First-principles data

RPBE ΔSCF on r2SCAN+rVV10 geometries gives a Cl atom (bonded to 3 Ru of the surface; one of 3 alike) of reacted MoOCl4 (split into ClMoO (on Ru) and 3 × Cl (on Ru)) on pristine ruthenium (0001) substrate (coverage 0.99 per nm²) (remark: its lab check passed, but had no case like this; other products may be lower) a core-level Cl 2p3/2 binding energy (from the Fermi level, calibrated to one measured line) of 198.91 eV.